Within HISS, the O-site Cl dopant in a-InGaZnO4 (3 K/ps quench) (parent site O, CN = 3: Zn (1.99 Å), In (2.03 Å), In (2.05 Å)) (remark: a learned potential made the glass; not checked against measurements; one site in one model; includes a lasting rearrangement of the glass) is found to have a transition level below conduction band (+1/-1) of -0.49 eV.